{"formula": "ZrVW2", "sg": "P4/mmm, tetragonal", "xc": "DFT-PBEsol", "lowest zone-centre optic mode frequency (negative when imaginary) [cm⁻¹]": 91.24, "phonon-limited basal-plane resistivity at 300 K [μΩ-cm]": 19.43, "phonon-limited resistivity along the c axis at 300 K [μΩ-cm]": 30.57, "EPC constant λ": 0.963, "electron mean free path at 300 K [nm]": 3.048}
{"formula": "Cs2Ac2SeS3", "sg": "Pm, monoclinic", "case": "under uniaxial strain of +0.8% in the [100] direction", "xc": "DFT (r2SCAN)", "lowest zone-centre optic mode frequency (negative when imaginary) [cm⁻¹]": 40.67, "⟨ε∞⟩": 4.194, "n_avg (long-wavelength limit, mean over directions)": 2.048}